DFT results

- MgIn2Se4 (space group I-4): DD-RSH-CAM with spin-orbit coupling calculated DD-RSH-CAM minimum direct gap minus fundamental gap 0.00 eV
- Ag2ZnTeI2 (space group P3m1): DD-RSH-CAM with spin-orbit coupling calculated DD-RSH-CAM minimum direct gap minus fundamental gap 0.00 eV
- Mg3ZnO4 (space group I4/mmm): DD-RSH-CAM with spin-orbit coupling calculated DD-RSH-CAM minimum direct gap minus fundamental gap 0.82 eV
- NaTlCl3 (space group R3): DD-RSH-CAM with spin-orbit coupling calculated DD-RSH-CAM minimum direct gap minus fundamental gap 0.52 eV
- Al2Se3 (space group Cc): DD-RSH-CAM with spin-orbit coupling calculated DD-RSH-CAM minimum direct gap minus fundamental gap 0.01 eV
- MgAl2Se2S2 (space group R-3m): DD-RSH-CAM with spin-orbit coupling calculated DD-RSH-CAM minimum direct gap minus fundamental gap 0.05 eV
- LiBeSb (space group Pnma): DD-RSH-CAM with spin-orbit coupling calculated DD-RSH-CAM minimum direct gap minus fundamental gap 0.43 eV
- In4As2Se3 (space group Imm2): DD-RSH-CAM with spin-orbit coupling calculated DD-RSH-CAM minimum direct gap minus fundamental gap 0.00 eV
- Cd2P2Se6 (space group R-3): DD-RSH-CAM with spin-orbit coupling calculated DD-RSH-CAM minimum direct gap minus fundamental gap 0.21 eV
- alpha-BaZn2P2: DD-RSH-CAM with spin-orbit coupling calculated DD-RSH-CAM minimum direct gap minus fundamental gap 0.00 eV
- Zn2P2Se6 (space group C2/m): DD-RSH-CAM with spin-orbit coupling calculated DD-RSH-CAM minimum direct gap minus fundamental gap 0.27 eV
- Na2IBr (space group R-3m): DD-RSH-CAM with spin-orbit coupling calculated DD-RSH-CAM minimum direct gap minus fundamental gap 0.00 eV
- rhombohedral BaTiO3: DD-RSH-CAM with spin-orbit coupling calculated DD-RSH-CAM minimum direct gap minus fundamental gap 0.32 eV
- Ba2(BH4)As (space group R3m): DD-RSH-CAM with spin-orbit coupling calculated DD-RSH-CAM minimum direct gap minus fundamental gap 0.00 eV
- RbLi2AcF6 (space group P4/mmm): DD-RSH-CAM with spin-orbit coupling calculated DD-RSH-CAM minimum direct gap minus fundamental gap 0.07 eV
- CsRbBr5Cl (space group Pmn2_1): DD-RSH-CAM with spin-orbit coupling calculated DD-RSH-CAM minimum direct gap minus fundamental gap 0.08 eV